Crystal  Space group  Case  Functional  Result
Ni4Ta2O9  #165  -  DFT (r2SCAN)  net magnetic moment μ 0.00 μB/atom
Ta2Be  I4/mcm  (111) surface  DFT (r2SCAN)  surface formation energy 3.10 J/m²
LiCu2P2  #139  (101)-oriented surface  DFT (r2SCAN)  surface formation energy 0.68 J/m²
cubic Mg2Ge  -  -  DFT (r2SCAN)  net magnetic moment μ 0.00 μB/atom